Q: What does BEEF-vdW on rescaled rev-vdW-DF2 geometries give for O absorbed interstitially just under the (111) surface of Pt (oxygen overlayer of 14.8 atoms/nm² (7 per cell), most loosely bound atom at its most stable interstitial site 2.15–4.3 Å deep, others left adsorbed) (remark: the same calculation in rev-vdW-DF2 missed its lab check on pure metals; metastable, as a structure with a displaced host atom lies lower; reference state: metastable, as a structure with a displaced host atom lies over 1 eV lower)?
A: The ΔE vs. O(ads) is 0.15 eV.